First-principles data

When Na substituting for Ta in TaMoN [P4/nmm] (1 in 8) is calculated with r²SCAN+SOC, the energy of substitution is 1.71 eV.

We ran MACE-MPA-0 (machine-learned potential) on Mo_W× in NbWMoCo5 [Amm2] (32-atom supercell, referenced to the pure elements) and found that its formation energy E_f is 0.03 eV.

We ran LAK on HfTa2Si2 [P4/mbm] and found that its computed energy gap is 0.00 eV.

When Al substituting for Si (site 1 of 2) in HfWSi2C4 [P3m1] (1 in 8) is calculated with r2SCAN, the average DOS within approximately ±0.4 eV of the Fermi level is 0.314 states/eV per atom.